amorphous As27Ge19Te40Se14 by r²SCAN+rVV10 (remark: a learned potential made the glass; this method failed its lab check; its conductivities tend to be low) → thermal conductivity at 600 K from Allen-Feldman theory 0.133 W/mK
Zr₀.₅₆Ti₀.₂₃Al₀.₂₁Ox glass by r²SCAN+rVV10 (remark: a learned potential made the glass; this method failed its lab check; its conductivities tend to be low) → thermal conductivity at 600 K from Allen-Feldman theory 1.29 W/mK
glassy Ge0.11As0.16Te0.73 by r²SCAN+rVV10 (remark: a learned potential made the glass; this method failed its lab check; its conductivities tend to be low) → thermal conductivity at 100 K from Allen-Feldman theory 0.124 W/mK, thermal conductivity at 150 K from Allen-Feldman theory 0.128 W/mK, thermal conductivity at 200 K from Allen-Feldman theory 0.129 W/mK, thermal conductivity at 250 K from Allen-Feldman theory 0.130 W/mK, thermal conductivity at 400 K from Allen-Feldman theory 0.131 W/mK, thermal conductivity at 500 K from Allen-Feldman theory 0.131 W/mK
glassy Si–N (45 at.% Si and 55 at.% N, density 2.714 g/cm³) by r²SCAN+rVV10 (remark: a learned potential made the glass; this method failed its lab check; its conductivities tend to be low) → thermal conductivity at 100 K from Allen-Feldman theory 0.474 W/mK, thermal conductivity at 150 K from Allen-Feldman theory 0.764 W/mK, thermal conductivity at 200 K from Allen-Feldman theory 0.987 W/mK, thermal conductivity at 250 K from Allen-Feldman theory 1.15 W/mK, thermal conductivity at 400 K from Allen-Feldman theory 1.43 W/mK, thermal conductivity at 500 K from Allen-Feldman theory 1.53 W/mK
amorphous Ga25Ge14Se61 by r²SCAN+rVV10 (remark: a learned potential made the glass; this method failed its lab check; its conductivities tend to be low) → thermal conductivity at 600 K from Allen-Feldman theory 0.210 W/mK
glassy InGaOx (In:Ga = 74:26) by r²SCAN+rVV10 (remark: a learned potential made the glass; this method failed its lab check; its conductivities tend to be low) → thermal conductivity at 600 K from Allen-Feldman theory 0.896 W/mK
amorphous Si81Mg19 oxynitride with 69% N by r²SCAN+rVV10 (remark: a learned potential made the glass; this method failed its lab check; its conductivities tend to be low) → thermal conductivity at 600 K from Allen-Feldman theory 1.58 W/mK
glassy Nb0.61Si0.26Zr0.13O2.3 by r²SCAN+rVV10 (remark: a learned potential made the glass; the cells have voids; this method failed its lab check; its conductivities tend to be low) → thermal conductivity at 600 K from Allen-Feldman theory 0.869 W/mK